Calculations on a shorted FeCAP made of (001)-oriented Pca21 Hf0.5Zr0.5O2 and Mo(110) electrodes (8 cation planes thick, ordered alloy, bcc Mo strained to fit the film, abrupt single-domain model, polarization counted from cubic fluorite) with RPBE on r²SCAN+rVV10 geometries (remark: not checked against measurements) yield an out-of-plane electric field E_film (negative if opposed to the polarization P) of -1.2 MV/cm.
With HSE06 on r²SCAN geometries, we obtain for an In atom (bonded to 5 O; 3.72 Å from the defect) at interstitial H (charge -1; as H on metal; nearest metals Zn at 1.6 Å, Zn at 1.8 Å, Ga at 2.8 Å, Ga at 3.0 Å and In at 3.1 Å) in amorphous InGaZnO4 (cooled at 3 K/ps) (remark: such values missed their lab check, which had only other elements; a learned potential made the glass; usually not the lowest form at this charge) a nuclear quadrupole interaction constant C_Q(¹¹⁵In) of 440 MHz.
With r²SCAN+rVV10 with HSE06 band edges, we obtain for an Ir_Mo center in molybdenite (MoS2) (space group P6_3/mmc, No. 194) (in the growth that favours it most, with chemical potentials relative to the elements of -0.39 eV for Ir and -1.77 eV for Mo) (remark: the defect may not keep this charge in a larger cell; not checked against measurements) a ΔEf(q = +3) with the Fermi energy at the VBM of 3.18 eV and a ΔEf(q = +2) with the Fermi energy at the VBM of 2.79 eV.
With DD-r²SCAN, we obtain for an Ag_i center in α-quartz SiO2 (space group P3_221, No. 154) (net spin 1 μB at charge 0 and 0 μB at charge -1, in a metastable form at charge -1) (remark: one charge is never the lowest (negative U)) a charge-state transition level (-/0) referenced to the VBM of 7.81 eV and a charge-state transition level (-/0) under the CBM of 2.77 eV.
Calculations on bis(ethylcyclopentadienyl)ruthenium adsorbed on a full inhibitor layer of ethanol (bound by EtOH + OH* → C2H5O* + H2O; 5.4 per nm²), less one molecule per cell, on amorphous Al2O3 with 7.2 OH/nm² (1.11 nm² cell) with transition-state theory on r²SCAN+rVV10 (remark: not checked against measurements; one patch of a glass that a learned potential made; the slab has a lower form; with estimated vibrations) yield an Arrhenius E_des for intact molecular desorption at 250 °C of 0.75 eV, a lg(A/s⁻¹) for desorption of the undissociated molecule, T = 250 °C of 18.2, a 150 °C rate constant for desorption as the intact molecule, as log10(k/s⁻¹) of 9.3, a 250 °C rate constant for desorption as the intact molecule, as log10(k/s⁻¹) of 11.0 and a 350 °C rate constant for desorption as the intact molecule, as log10(k/s⁻¹) of 12.2.
Calculations on AlH2Br_ads on tungsten (110) with detailed balance with unit sticking on r²SCAN+rVV10//rev-vdW-DF2 (remark: the same calculation in rev-vdW-DF2 missed its lab check on binding energies; some starts fell apart, so it may be short-lived) yield a log10 of the thermal desorption rate constant k_des in s⁻¹ at 200 °C of -23.9, a log10 of the thermal desorption rate constant k_des in s⁻¹ at 300 °C of -16.8 and a log10 of the thermal desorption rate constant k_des in s⁻¹ at 400 °C of -11.9.
Calculations on the reaction SiF* → F* + Si* on Ni/Si-terminated NiSi(010) (axes b < a < c) with optB88-vdW//rev-vdW-DF2 (remark: the same calculation in rev-vdW-DF2 missed its lab check) yield an activation energy from the adsorbed reactant of 0.77 eV.
Calculations on the reaction Si-N + HF → Si-F + H-N of one molecule with one Si-N bond in Si4O5N2 in the amorphous state (at one 1.62 Å bond picked for a low transition state, with the attacked Si bonded to 4 N, and the leaving N to 2 Si at an angle of 142° to the bond) with r²SCAN on r²SCAN+rVV10 geometries (remark: not checked against measurements; a learned potential made the glass) yield an energy of the molecular precursor state relative to the gas-phase molecule plus the empty glass of -0.42 eV.
Calculations on H2 adsorbed on bare Ge(100), with buckled dimers (p(2×2)) (coverage 0.78 per nm², intact) with ωB97M-V//r²SCAN+rVV10 (remark: the same calculation in r2SCAN+rVV10 missed its lab check) yield an adsorption energy, negative when adsorption is favourable of -0.11 eV.
With RPBE on rescaled r²SCAN geometries, we obtain for a freestanding (10-10) thin film (t = 0.94 nm) of Ru (space group P6_3/mmc, No. 194) (8 atomic layers, both faces Ru-terminated and cut 0.78 Å above the next layer) (remark: functionals differ widely on its moments) a largest local magnetic moment on any atom of 0.10 μB, a lowest signed atom-resolved magnetic moment (positive along the largest moment) of -0.01 μB and a signed sum of atomic magnetic moments in the 8-atom cell of 0.24 μB.
Calculations on the product complex of the gas-phase ligand exchange Rh(acac)(cod) + Al(CH3)3 → Rh(CH3)(cod) + Al(acac)(CH3)2 (singlet; acac: acetylacetonate, cod: 1,5-cyclooctadiene) with ωB97X-D3(BJ) yield an Al–O distance (bond formed in the reaction) of 1.85 angstrom and a MBO of the Al–O bond that forms in the reaction of 1.35.
With RPBE//r²SCAN+rVV10, we obtain for the reaction Bi (adatom) + Sb (top layer) → Bi (top layer) + Sb (adatom) (an adatom's exchange into the top layer) on clean GaSb(110) (1.58 nm² cell) (remark: not checked against measurements) an energy of the products relative to the reactants of 0.21 eV.